Calculated properties

Task: estimate the DFT (PBEsol) result for a neutral Ga antisite on the Al site (site 1 of 2) in In3GaAl2N6 (indium gallium aluminum nitride) in P3m1 (36 atoms per supercell).
Answer: mean radial displacement of the defect's first coordination shell (positive outward) 0.050 Å and maximum host-atom displacement 0.050 Å

Q: What does r2SCAN meta-GGA give for a neutral C antisite on the N site in TiW2CN2 in P-6m2 (24 atoms per supercell)?
A: The mean radial displacement of the defect's first coordination shell (positive outward) is -0.005 Å and the maximum host-atom displacement is 0.012 Å.

Q: What does r2SCAN+rVV10 give for a neutral N-site vacancy (next to 4 Al) in GaAl2BN4 in Pm (32 atoms per supercell)?
A: The mean radial displacement of the defect's first coordination shell (positive outward) is -0.005 Å and the maximum host-atom displacement is 0.102 Å.

Q: What does DFT (PBEsol) give for a neutral O-site vacancy (next to 1 Hf and 2 Zr) in HfZrO4 (hafnium zirconium oxide) in I-4m2 (30 atoms per supercell)?
A: The mean radial displacement of the defect's first coordination shell (positive outward) is -0.003 Å and the maximum host-atom displacement is 0.052 Å.

Task: estimate the PBE+D3(BJ) result for a neutral Se antisite on the Mo site (next to 5 S and 1 Se) in W2Mo2S5Se3 in Pm (24 atoms per supercell).
Answer: mean radial displacement of the defect's first coordination shell (positive outward) 0.074 Å and maximum host-atom displacement 0.131 Å

Task: estimate the DFT (PBEsol) result for a neutral O-site vacancy (next to 4 Zn) in MgZnO2 (magnesium zinc oxide) in P3m1 (32 atoms per supercell).
Answer: mean radial displacement of the defect's first coordination shell (positive outward) -0.185 Å and maximum host-atom displacement 0.290 Å

Task: estimate the DFT (PBEsol) result for a neutral Sn-site vacancy (site 1 of 2) in ε-AuSn2 (24 atoms per supercell).
Answer: mean radial displacement of the defect's first coordination shell (positive outward) -0.114 Å and maximum host-atom displacement 1.127 Å

Q: What does PBE+D3(BJ) give for a neutral Ga-site vacancy (site 2 of 2) in In2Ga2S3Se in P3m1 (32 atoms per supercell)?
A: The mean radial displacement of the defect's first coordination shell (positive outward) is -0.538 Å and the maximum host-atom displacement is 1.218 Å.